Simulation summary

Compound, Symmetry, System, Functional, Remark, Result
monoclinic YMn₃Ga₉, C2/m, under uniaxial strain of +3% in the [001] direction, r2SCAN, doubtful, E_strain 4.229 meV atom⁻¹; longitudinal stress in uniaxial tension (+) or compression (−) 2.640 GPa
trigonal Cd₂SeTe, P3m1, applied [0001]–[112̄0] shear of +1.5%, LDA, -, E_strain 0.266 meV atom⁻¹; shearing stress (τ) 0.186 GPa